r²SCAN+U run on CaFe2O4 (monocalcium ferrite) (#227) finished: net spin moment = 0.00 μB/atom
DFT-r2SCAN run on Na2RhTeO6 (R3) finished: net spin moment = 0.00 μB/atom
r²SCAN+rVV10 run on NpNa2GeTe4 (#10) finished: net spin moment = 0.00 μB/atom
r²SCAN+U+rVV10 run on albertiniite (FeSO3·3H2O) finished: net spin moment = 0.00 μB/atom
r²SCAN+U run on Mn5Si2O10 (#14) finished: net spin moment = 0.00 μB/atom
r²SCAN+U run on Ba2NiTeO6 (Fm-3m) finished: net spin moment = 0.00 μB/atom
DFT-r2SCAN run on Ga2FeY (#65) finished: net spin moment = 0.00 μB/atom
DFT-r2SCAN run on RhNi8 (#139) finished: net spin moment = 0.80 μB/atom